{"formula": "α-cristobalite SiO2(101) slab with 4.9 single Si–OH groups per square nanometer of surface", "case": "reaction O-As(NMe2)2* + H2O → O-As(NMe2)(OH)* + HNMe2 (co-reactant's ligand exchange; following O-H* + As(NMe2)3 → O-As(NMe2)2* + HNMe2; the grafted As is bonded to one O of the surface), 1.63 nm² cell", "xc": "r2SCAN+rVV10", "remark": "this method missed its lab check on barriers", "ΔE‡ relative to the adsorbed reactants [eV]": 1.00, "E(TS) − E(separated reactants) [eV]": 0.20, "Ea,rev (from adsorbed products) [eV]": 0.02}
{"formula": "Ge(100)-(2×1) with 0.5 ML OH and 0.5 ML H, one of each per dimer, every OH on the same side of the dimer row", "case": "reaction O-H* + Ti(NMe2)4 → O-Ti(NMe2)3* + HNMe2 (first ligand exchange), 1.28 nm² cell", "xc": "RPBE//r2SCAN+rVV10", "remark": "r2SCAN+rVV10 missed its lab check on barriers; a lower path may exist", "activation energy with respect to the adsorbed reactant [eV]": 0.12, "apparent barrier referenced to separated reactants [eV]": 0.57, "activation energy of the reverse reaction starting from the adsorbed products [eV]": 0.26, "overall activation energy, largest rise from any state to a later one, with desorption included [eV]": 0.57}
{"formula": "hydrogen-terminated silicon (110) with one Si-H bond per top-layer atom", "case": "etch step (*Si)(*SiH)Si(OH)2 + H2O(g) + H2O(g) → (*Si)Si(OH)3 + *SiH2 + H2O(g) (H2O breaking the Si-Si chain bond, with a second H2O as the proton's relay; once the site has reacted with 1 H2O), 1.25 nm² cell", "xc": "HSE06-D3(BJ)//r2SCAN+rVV10 with a CCSD(T) cluster correction", "remark": "r2SCAN+rVV10 missed its lab check on barriers", "reaction barrier measured from the adsorbed initial state [eV]": 2.15, "ΔE‡ measured from the separated reactants [eV]": 1.29, "reverse barrier height measured from the adsorbed product state [eV]": 1.79}
{"formula": "(0001) face of beta-Si3N4 carrying 6.0 NH2 and 6.0 NH groups per square nanometer", "case": "etch step (*N)2(*NH)Si(SH) + HF(g) → (*N)2(*NH)SiF + H2S(g) (HF replacing SH), 1.50 nm² cell", "xc": "HSE06-D3(BJ)//r2SCAN+rVV10", "remark": "r2SCAN+rVV10 missed its lab check on barriers", "reaction barrier measured from the adsorbed initial state [eV]": 2.20}